First-principles data

Formula	Case	Method	Remark	ΔE‡ from the separately adsorbed reactants [eV]
reaction Ru(dmpd)2* + O* → Ru(dmpd)* + CH3C(CH2)CHC(CH3)CH2O* on Ru(0001)	dmpd: 2,4-dimethylpentadienyl	RPBE//rev-vdW-DF2	only an estimate, as no saddle converged	1.91
reaction Mo(Cp)* + O* → Mo(cyclo[CCHCHCHCH])* + OH* on Mo(111)	-	r2SCAN+rVV10//rev-vdW-DF2	the same calculation in rev-vdW-DF2 missed its lab check	1.45